{"formula": "Ta6ReAu", "sg": "Pm-3", "case": "(211) surface", "xc": "r2SCAN+rVV10", "surface energy per unit area [J m⁻²]": 3.26}
{"formula": "In2Zn5Te8 (301) surface", "sg": "I-4m2", "xc": "r2SCAN+rVV10", "remark": "may be polar", "surface energy per unit area [J m⁻²]": 0.49}
{"formula": "Zn15PtO16", "sg": "Cm", "case": "(041) surface", "xc": "r2SCAN meta-GGA", "remark": "may be polar", "surface energy per unit area [J m⁻²]": 1.00}
{"formula": "BaAg3Cd2", "sg": "P6/mmm", "case": "(10-10) surface", "xc": "r2SCAN meta-GGA", "surface energy per unit area [J m⁻²]": 0.65}
{"formula": "V3Ba2O9 (001) surface", "sg": "P21", "xc": "r2SCAN meta-GGA", "surface energy per unit area [J m⁻²]": 0.57}
{"formula": "SnSe2 (211) surface", "sg": "I4/mcm", "xc": "r2SCAN+rVV10", "surface energy per unit area [J m⁻²]": 0.34}
{"formula": "Sr2NiGe3", "sg": "Fmmm", "case": "(012) surface, no spin", "xc": "DFT (PBEsol)", "surface energy per unit area [J m⁻²]": 0.87}
{"formula": "Al4ZnAs4Se (0001) surface", "sg": "R3m", "xc": "r2SCAN+rVV10", "surface energy per unit area [J m⁻²]": 1.02}
{"formula": "GaCu2Ba (10-14) surface", "sg": "R-3m", "xc": "r2SCAN+rVV10", "surface energy per unit area [J m⁻²]": 0.95}
{"formula": "ordered HgTe0.5S0.5 (320) surface", "sg": "Pna21", "xc": "r2SCAN+rVV10", "surface energy per unit area [J m⁻²]": 0.25}
{"formula": "Ca2Ga2Se2S3", "sg": "P1", "case": "(1-11) surface", "xc": "r2SCAN meta-GGA", "remark": "perhaps lowered by a distortion", "surface energy per unit area [J m⁻²]": 0.34}
{"formula": "B2 CoZr (110) surface", "xc": "r2SCAN meta-GGA", "surface energy per unit area [J m⁻²]": 2.00}
{"formula": "C40 TaSi2 (10-10) surface", "xc": "r2SCAN meta-GGA", "surface energy per unit area [J m⁻²]": 2.40}
{"formula": "Hg2Sb2O7 pyrochlore (210) surface", "xc": "DFT (PBEsol)", "surface energy per unit area [J m⁻²]": 1.33}
{"formula": "ScAgSr2O4 (101) surface", "sg": "P4/mmm", "xc": "r2SCAN meta-GGA", "surface energy per unit area [J m⁻²]": 0.85}
{"formula": "RuGd3O7 (001) surface", "sg": "Cmcm", "xc": "r2SCAN+rVV10", "surface energy per unit area [J m⁻²]": 1.57}
{"formula": "hexagonal Nb5Si3 (10-11) surface", "xc": "r2SCAN+rVV10", "surface energy per unit area [J m⁻²]": 2.63}
{"formula": "ScTi2Sn", "sg": "Cmcm", "case": "(001) surface", "xc": "r2SCAN+rVV10", "surface energy per unit area [J m⁻²]": 1.77}
{"formula": "AlZn2AsS2 (01-13) surface", "sg": "P3m1", "xc": "r2SCAN meta-GGA", "surface energy per unit area [J m⁻²]": 0.70}
{"formula": "K3GeTe3 (210) surface", "sg": "C2/c", "xc": "r2SCAN+rVV10", "surface energy per unit area [J m⁻²]": 0.37}
{"formula": "GaAg2Te3 (010) surface", "sg": "Cc", "xc": "r2SCAN+rVV10", "remark": "perhaps lowered by a distortion", "surface energy per unit area [J m⁻²]": 0.38}
{"formula": "Pd4PbSb3", "sg": "P-6m2", "case": "(10-13) surface", "xc": "r2SCAN meta-GGA", "surface energy per unit area [J m⁻²]": 0.77}
{"formula": "PbLi2GeO4 (101) surface", "sg": "I-42m", "xc": "r2SCAN+rVV10", "surface energy per unit area [J m⁻²]": 0.72}
{"formula": "ordered Mg0.5Cd0.5Br2 (201) surface", "sg": "C2/m", "xc": "r2SCAN meta-GGA", "surface energy per unit area [J m⁻²]": 0.14}